| crystal | space group | system | method | remark | result | measured |
|---|---|---|---|---|---|---|
| Ti₅CuSn₃ | P6₃/mcm | (10-10) surface plane, slab: large | learned potential, on a structure that it relaxed and DFT didn't | - | adsorption energy of H by a learned potential, on a structure that it relaxed and DFT didn't -1.146 eV | - |
| Cs₂HgGeTe₄ | I-42m | - | r2SCAN+rVV10 | - | shear modulus 9 GPa; Young's modulus 24 GPa | - |
| L10 NiPt | P4/mmm | - | DFT-r2SCAN | - | formation energy -0.13 eV/atom | Pt0.5Ni0.5 (alloy, Fm-3m): formation enthalpy = -9.264 kJ/mol (298 K, solid solution, from solid Pt and Ni) |
| LiCdVO4 | Cmcm | ion: Li, by: interstitial, directions: 1 | r2SCAN+U (on a learned potential's structures, which DFT didn't relax again where its forces were small, with any size correction from that potential's own relaxations) | - | migration barrier for interstitial Li along the easiest path 0.63 eV | - |
| UIrGe₂ | Immm | - | DFT-r2SCAN | - | density 12.40 g/cm³; energy above competing phases -63 meV/atom; cohesive energy 5.73 eV/atom; states at Fermi level 0.60 per eV per atom | - |
| SrCa2Ti2O7 | Cmc21 | - | DFT-HSE06 | - | net magnetic moment 0.00 μB/atom | - |
| CuCdAlTe₃ | Cm | - | r2SCAN+rVV10 | - | net magnetic moment 0.00 μB/atom | - |
| Ag₈Cd₃ZnSi₄Te₈Se₈ | C2 | - | r2SCAN+rVV10 | - | bulk modulus 47 GPa | - |
| Pt₇Sn₈RuS₈ | P1 | - | DFT-r2SCAN | - | density 9.50 g/cm³; energy above competing phases 57 meV/atom; cohesive energy 4.58 eV/atom | - |
| Sc5AsTe5 | Cm | - | DFT-r2SCAN | - | mean surface energy of the equilibrium shape 0.45 J/m²; share of the equilibrium shape on its main form of face 63 %; flatness of the equilibrium shape 1.056; elongation of the equilibrium shape 1; sphericity of the equilibrium shape 0.82; formation energy of a 5 nm particle -1.319 eV per atom | - |
| ScNiGa5 | P4/mmm | - | DFT-r2SCAN | - | density 6.73 g/cm³; energy above competing phases -5 meV/atom; cohesive energy 3.73 eV/atom; states at Fermi level 0.34 per eV per atom | - |
| Ga2BiP | I-42d | interstitial Ga | a hydrogen-like model (on r2SCAN+rVV10's band mass) | a hydrogen-like estimate | defect's donor level, below the conduction-band bottom 0.00 eV; defect's deepest level, from the nearer band edge 0.00 eV | - |